Simulation summary

- gaseous TiEtCl, name: chloro(ethyl)titanium: binary-encounter-Bethe (BEB) theory on G0W0 levels//ωB97X-D3(BJ) (remark: not checked against measurements) electron-impact ionization rate constant (Maxwellian EEDF, Te = 2 eV) 7.4e-16 m³/s, electron-impact ionization rate constant (Maxwellian EEDF, Te = 3 eV) 4.7e-15 m³/s, electron-impact ionization rate constant (Maxwellian EEDF, Te = 5 eV) 2.5e-14 m³/s, electron-impact ionization rate constant (Maxwellian EEDF, Te = 10 eV) 1.1e-13 m³/s